crystal  theory  remark  result
amorphous Si53Ca30Sr17 oxide  r²SCAN  a learned potential made the glass  static dielectric constant ε0 8.31
non-crystalline germanium-antimony-sulfur (29 at.% Ge, 39 at.% Sb and 32 at.% S)  r2SCAN with HSE06's shift  a learned potential made the glass; this method failed a lab check: Tauc gap, between like materials  calculated Tauc bandgap Eg 0.404 eV
amorphous Si57Mg43 oxynitride with 43% N  r²SCAN  a learned potential made the glass  static dielectric constant ε0 8.48
non-crystalline Si32.7Ca3.6O52.8N10.8  r²SCAN  a learned potential made the glass  static dielectric constant ε0 5.52